C (space group Fd-3m), Zr on C's site, charge -1, spin 1/2, about D2d symmetry, nucleus: Zr with 12 C at 1.93 to 2.60 Å, part of the defect and with the most spin | DFT-HSE06 (remark: hardly checked against measurements for such a metal; the orbital term is left out, and may be large; the isotropic part lacks core polarization) | axial ⁹¹Zr hyperfine coupling b (A∥ = a + 2b) 14.8 MHz
HfZrO4 (space group Pc), Mg on Hf's site next to a vacancy of O, polar orthorhombic phase, Hf and Zr in alternate (001) planes, charge -1, spin 1/2, on the O site with 2 Hf and 1 Zr at a mean 2.11 Å, about C1 symmetry, nucleus: Zr with 7 O at 2.04 to 2.28 Å, 3.54 Å from the atom with the most spin | r2SCAN on HSE06 geometries (remark: the isotropic part lacks core polarization; in a test radical the isotropic part was over 25% off the all-electron value) | axial ⁹¹Zr hyperfine coupling b (A∥ = a + 2b) -0.61 MHz
m-zirconium(IV) oxide, La–La complex (LaZr–LaZr), charge -1, spin 1/2, about C1 symmetry, nucleus: Zr with 7 O at 2.05 to 2.27 Å, 2.18 Å from the atom with the most spin | DD-PBE0 on HSE06 geometries (remark: this charge is never the stable one; the isotropic part lacks core polarization) | axial ⁹¹Zr hyperfine coupling b (A∥ = a + 2b) 0.38 MHz
HfO2 (space group Pca21), Zr on Hf's site next to a vacancy of O, charge +1, spin 1/2, on the O site with 3 Hf at a mean 2.10 Å, about C1 symmetry, nucleus: Zr with 6 O at 2.11 to 2.21 Å, part of the defect and with the most spin | r2SCAN on HSE06 geometries (remark: the electron may be partly the host's own; the isotropic part lacks core polarization; in a test radical the isotropic part was over 25% off the all-electron value) | axial ⁹¹Zr hyperfine coupling b (A∥ = a + 2b) -15.0 MHz
zircon (ZrSiO4), N–vacancy complex (NO–VO), charge +2, spin 1/2, about Cs symmetry, nucleus: Zr with 6 O at 2.01 to 2.22 Å and 1 N at 2.28 Å, 2.28 Å from the atom with the most spin | r2SCAN on HSE06 geometries (remark: the isotropic part lacks core polarization; in a test radical the isotropic part was over 25% off the all-electron value) | axial ⁹¹Zr hyperfine coupling b (A∥ = a + 2b) 0.81 MHz